Computed values

compound; symmetry; theory; volume [Å³/atom]
Fe5IrCo8; Amm2; r²SCAN; 11.5
Sc3HfGe4Sb4; I4mm; GGA-PBEsol; 20.7
Ca4BaTe5; C2/m; r²SCAN; 34.7
Cu3Au2; R-3m; r²SCAN+rVV10; 14.6
Zn2AlGa2RuSc3; Amm2; GGA-PBEsol; 17.0
SrAg2S2; P-3m1; HSE; 22.4
RuCr4; I4/m; r²SCAN; 11.8
RuVMoZr3Si3; Pm; GGA-PBEsol; 16.0
SrLi2O2; P-3m1; GGA-PBEsol; 11.9
Ni2Ge (dinickel germanide); P-62m; r²SCAN; 11.7
V2Se; P4/nmm; rVV10; 16.4
Cu7Ag3; P4mm; GGA-PBEsol; 13.0